DFT results

Within r2SCAN+rVV10, a single Co adatom on Mo(110) with Ga in a quarter of its top layer (remark: not checked against measurements; the added element's arrangement is assumed) is found to have a hopping diffusion barrier in the easiest direction of 0.602 eV and a barrier for exchange with a surface atom of 0.830 eV.
Within DD-r2SCAN, Sr incorporated on the Hf sublattice paired with Sr incorporated on the Hf sublattice in o-hafnium dioxide (Pca2₁, No. 29) (charge-state-specific ground-state geometry) (remark: not checked against measurements) is found to have a lowest principal value of the elastic dipole (positive if it expands the crystal) (charge -2, Fermi level at the valence band top) of 31.1 eV, a middle principal value of the elastic dipole (positive if it expands the crystal) (charge -2, Fermi level at the valence band top) of 44.2 eV and a highest principal value of the elastic dipole (positive if it expands the crystal) (charge -2, Fermi level at the valence band top) of 54.7 eV.
h-BN-like ZnO with 25% Cd substitution on the cation sublattice, layers constrained to be planar (epitaxially strained to the (0001) plane of the wurtzite phase at +2% biaxial strain, single Zn₃₆Cd₁₂O₄₈ SQS) was studied in LDA (remark: not checked against measurements), where its lattice constant a equals 3.344 Å and its lattice constant c equals 4.760 Å.
The band of the Si-Si stretch of SiH bonded to two Cl and Si (mixed with the symmetric Si-Cl stretch of Cl bonded to Si; motion of the slab's own bonds; one mode per cell) at the reacting site after the step SiH2Cl2(g) → SiHCl2* + H* (at the two atoms of one dimer (bare Si and bare Si)) on pristine Si(001)(2×1) (in-plane cell area of 2.4 nm²) was studied in rev-vdW-DF2 (remark: the product may have lower forms), where its harmonic wavenumber equals 432 cm-1.
A C atom (in a molecule with no bond to the surface; bonded to N and 2 C; C-N 1.37 Å, C-C 1.40 to 1.41 Å) of intact adsorbed benzotriazole on (101) surface of α-cristobalite SiO₂ bearing 2.4 trimethylsiloxy and 2.4 OH groups per square nanometer (adsorbate coverage of 0.61 per nm²) was studied in HSE06 ΔSCF on r2SCAN+rVV10 geometries (remark: its lab check passed, but had no case like this; one of several forms of this termination), where its core-level C 1s binding energy (from the vacuum level of the adsorbate-free surface, calibrated to one measured line) equals 290.58 eV.
Ag on Si's site in Ni2Si (Pnma) (rich limits set by the pure elements or spontaneous vacancies, ignoring other compounds) was studied in optB86b-vdW on r2SCAN geometries (remark: not checked against measurements), where its solution energy (Ni-rich, Ag from bulk Ag) equals 0.68 eV and its solution energy (Si-rich, Ag from bulk Ag) equals 2.29 eV.
An O atom (neighbours Ga at 1.84 Å (which has 4 O), Zn at 1.93 Å (4 O), Zn at 2.12 Å (4 O), Zn at 2.20 Å (4 O)) in amorphous gallium zinc oxide with an atomic Ga:Zn ratio of 1:1 (no defects, quench #8) was studied in HSE06 ΔSCF on r2SCAN geometries (remark: not checked against measurements; a learned potential made the glass), where its core-level O 1s binding-energy shift (relative to its element's mean in the defect-free film) equals 0.30 eV.
An O atom (neighbours In at 2.13 Å (which has 6 O), In at 2.17 Å (5 O), In at 2.18 Å (5 O), In at 2.24 Å (5 O)) in amorphous indium zinc oxide with an atomic In:Zn ratio of 2:1 (quenched sample no. 2, free of defects, convolved with a 1 eV broadening function, energies calibrated on the observed peak of ZnO) was studied in r2SCAN with half a core hole (remark: not checked against measurements; a learned potential made the glass), where its peak cross-section of the O K-edge absorption (1st of 3 peaks) equals 1.09 Mb, its peak cross-section of the O K-edge absorption (2nd of 3 peaks) equals 0.97 Mb and its peak cross-section of the O K-edge absorption (3rd of 3 peaks) equals 0.38 Mb.